{"compound": "YbCoH3", "space_group": "Pm-3m", "method": "HSE06", "theoretical Eg^dir [eV]": 2.69}
{"compound": "TlYTe2O8", "space_group": "C2/c", "method": "r2SCAN", "theoretical Eg^dir [eV]": 2.60, "theoretical electronic band gap Eg with SOC included [eV]": 2.31}
{"compound": "Mg2ZnSnF8", "space_group": "Cmmm", "method": "HSE06", "theoretical Eg^dir [eV]": 5.06, "theoretical electronic band gap Eg with SOC included [eV]": 4.77, "theoretical minimum direct band gap with spin-orbit coupling [eV]": 5.02}
{"compound": "GaMoO4", "space_group": "I41md", "method": "HSE06", "theoretical Eg^dir [eV]": 2.46}
{"compound": "Ba2La3NpN6", "space_group": "C2/m", "method": "HSE06", "theoretical Eg^dir [eV]": 0.43}
{"compound": "RbCrP2Se4S3", "space_group": "C2", "method": "HSE06", "theoretical Eg^dir [eV]": 2.69}
{"compound": "KIn3Cr2O8(OH)6", "space_group": "R-3m", "method": "HSE06", "theoretical Eg^dir [eV]": 4.07, "theoretical electronic band gap Eg with SOC included [eV]": 4.06}
{"compound": "Tl2Cr2TeSe6", "space_group": "C2/m", "method": "HSE06", "theoretical Eg^dir [eV]": 0.91}
{"compound": "Li2SiAs2", "space_group": "Ibam", "method": "HSE06", "theoretical Eg^dir [eV]": 1.67, "theoretical electronic band gap Eg with SOC included [eV]": 0.93}
{"compound": "Ba3CaRu2O9", "space_group": "P-3m1", "method": "r2SCAN", "theoretical Eg^dir [eV]": 1.32}
{"compound": "Li3Rh3GeO8", "space_group": "R-3m", "method": "HSE06", "theoretical Eg^dir [eV]": 3.26, "theoretical electronic band gap Eg with SOC included [eV]": 3.26}
{"compound": "SrV(AsO4)2", "space_group": "C2/m", "method": "HSE06", "theoretical Eg^dir [eV]": 3.27}
{"compound": "Fe3B7O14", "space_group": "Cc", "method": "HSE06", "theoretical Eg^dir [eV]": 2.92}
{"compound": "Sr(N3)F", "space_group": "P21/m", "method": "r2SCAN", "theoretical Eg^dir [eV]": 5.07}
{"compound": "CsCeCuS3", "space_group": "Cmcm", "method": "HSE06", "theoretical Eg^dir [eV]": 1.94, "theoretical electronic band gap Eg with SOC included [eV]": 1.72}
{"compound": "BiRhGeO6", "space_group": "P-31c", "method": "HSE06", "theoretical Eg^dir [eV]": 0.57}